formula & system & theory & remark & result \\
\hline
adsorbate-free amorphous HfO2 & recoil ejection of O from the surface, PKA: O with 4 O–Hf bonds to the surface, depth from topmost atom: 2.20 Å, direction: outward normal, cell: 1.19 nm², temperature: 0 K & r2SCAN+rVV10 on r2SCAN geometries & not checked against measurements; a learned potential made the glass & ΔE for removal of neutral O to infinity (all atoms frozen) 9.54 eV \\
initially bare Mo(110), then modified (added F: 4.8 per nm²) & recoil ejection of MoF from the surface, kick along the outward normal to the group MoF as a whole with ligands that it shared with its neighbours, which has 10 Mo-Mo, 1 Mo-F and 2 F-Mo bonds to the surface and whose Mo lies 1.37 Å below the highest atom, 0.84 nm² cell at 0 K & r2SCAN+rVV10 on r2SCAN geometries & the same calculation in r2SCAN missed its lab check on differences between elements' cohesive energies & unrelaxed binding energy of MoF (cost of removal as a neutral unit, all atoms fixed) 9.02 eV \\
HF-modified α-quartz SiO2(0001) (initially bare, siloxane-bridged, 4.9 HF/nm²) & recoil ejection of Si(OH)2 from the surface, Si(OH)2 recoiling as a unit along the outward normal, bound to the surface by 2 Si–O bonds, its Si initially 1.32 Å below the uppermost atom, 1.44 nm² supercell at 0 K & PBEsol on r2SCAN geometries & not checked against measurements & unrelaxed binding energy of Si(OH)2 (cost of removal as a neutral unit, all atoms fixed) 11.46 eV \\
Br-for-OH exchanged (5.2 nm⁻²) reconstructed amorphous InGaZnO4 with OH & recoil ejection of GaBr from the surface, kick along the outward normal to the group GaBr as a whole with ligands that it shared with its neighbours, which has 4 Ga-O and 1 Br-In bonds to the surface and whose Ga lies 2.33 Å below the highest atom, 1.16 nm² cell at 0 K & HSE06 on r2SCAN geometries & not checked against measurements; a learned potential made the glass & unrelaxed binding energy of GaBr (cost of removal as a neutral unit, all atoms fixed) 9.52 eV \\